Computed values

Calculations on SnHfS2Se2 (C2, No. 5) with DFT-PBEsol yield a conduction-band effective mass of 0.59 m0.
Calculations on MgBe4S2Se3 (Imm2, No. 44) with DFT-PBEsol yield a conduction-band effective mass of 0.40 m0.
Calculations on Sr6SnS8 (Fm-3m, No. 225) with DFT-PBEsol yield a conduction-band effective mass of 0.36 m0.
Calculations on BeAg2SnTe2Se2 (C2) with DFT-PBEsol (remark: doubtful: the gap is so narrow that the bands may be inverted) yield a conduction-band effective mass of 0.05 m0.
With DFT (r2SCAN), we obtain for LuY2N3 (Imm2, No. 44) a conduction-band effective mass of 0.33 m0.
Calculations on Mg2AlIn3Se8 (R-3m, No. 166) with DFT (r2SCAN) yield a conduction-band effective mass of 0.35 m0.
Calculations on KLiS (P4/nmm, No. 129) with GLLB-SC yield a conduction-band effective mass of 0.41 m0.
Calculations on ordered Hg0.5Zn0.5S (Pna21, No. 33) with optB88-vdW yield a conduction-band effective mass of 0.08 m0.
Calculations on Ag3VTe4 (P-43m, No. 215) with DFT-PBEsol (remark: doubtful) yield a conduction-band effective mass of 2.79 m0.
Calculations on P2Te5 (Fdd2, No. 43) with optPBE-vdW (remark: doubtful: it relaxed to a cell whose proportions differ from the given one's by over 8%) yield a conduction-band effective mass of 0.41 m0.
With DFT (r2SCAN), we obtain for CsLiPbF6 (P312, No. 149) a conduction-band effective mass of 1.17 m0.
Calculations on Mg2SeBr2 (P-3m1, No. 164) with r2SCAN+D3(BJ) yield a conduction-band effective mass of 0.42 m0.
Calculations on Zn3BiI3 (Pm, No. 6) with DFT (r2SCAN) yield a conduction-band effective mass of 0.11 m0.
With DFT (r2SCAN), we obtain for MgTiIrGa (F-43m, No. 216) (remark: doubtful) a conduction-band effective mass of 1.33 m0.
Calculations on ordered Rb0.8Li0.2H (R-3m, No. 166) with hybrid DFT (HSE06) (remark: doubtful) yield a conduction-band effective mass of 0.55 m0.
Calculations on ordered Cs0.5Rb0.5F (P4/mmm, No. 123) with DFT (r2SCAN) yield a conduction-band effective mass of 0.54 m0.
With DFT (r2SCAN), we obtain for AgBC4P3N (R3m, No. 160) (remark: doubtful) a conduction-band effective mass of 1.92 m0.
Calculations on YIn4P5 (I-4m2, No. 119) with optB86b-vdW yield a conduction-band effective mass of 0.09 m0.
Calculations on ordered LiBr0.25Cl0.75 (Amm2, No. 38) with DFT (r2SCAN) yield a conduction-band effective mass of 0.49 m0.
Calculations on PbSbO2I (Cmcm) with DFT-PBEsol (remark: doubtful: two programs disagree under PBEsol) yield a conduction-band effective mass of 0.41 m0.
Calculations on ordered Ge0.125Si0.875C (F-43m, No. 216) with DFT (LDA) yield a conduction-band effective mass of 0.31 m0.
Calculations on Cs2SnF3Br (I4mm, No. 107) with GAM yield a conduction-band effective mass of 0.50 m0.
With hybrid DFT (HSE06), we obtain for YSc2In3Te4S2 (C2, No. 5) a conduction-band effective mass of 0.81 m0.
With DFT (r2SCAN), we obtain for KRhSSe (R3m, No. 160) a conduction-band effective mass of 0.41 m0.
With DFT (r2SCAN), we obtain for NaTlSSe (I212121, No. 24) a conduction-band effective mass of 0.26 m0.
With DFT (r2SCAN), we obtain for MgLa2ZrO6 (C2/m, No. 12) (remark: doubtful) a conduction-band effective mass of 2.25 m0.
Calculations on LiCd2InSe2S2 (Fmm2) with DFT (r2SCAN) yield a conduction-band effective mass of 0.19 m0.
Calculations on Cd4MgS4Se (R3m, No. 160) with SG4 yield a conduction-band effective mass of 0.13 m0.
With hybrid DFT (HSE06), we obtain for ordered GaP0.6Sb0.4 (R3m, No. 160) (remark: doubtful: the gap is so narrow that the bands may be inverted) a conduction-band effective mass of 0.13 m0.
Calculations on Sc2InYN4 (P4mm, No. 99) with BEEF-vdW yield a conduction-band effective mass of 0.30 m0.
With HLE17, we obtain for Cs2BiOF5 (I4mm, No. 107) a conduction-band effective mass of 2.18 m0.
Calculations on In3Ga3SbAs5 (Pmm2, No. 25) with hybrid DFT (HSE06) yield a conduction-band effective mass of 0.03 m0.